Computed values

| Compound | Space group | System | Method | Result |
|---|---|---|---|---|
| rhombohedral Sr2AsCl | No. 166 | +3% isotropic strain within the (0001) plane | HSE06 | calculated energy band gap 2.08 eV |
| AgCuAl4 | P4/mmm | - | HSE06 | cell volume per atom 17.3 Å^3/atom |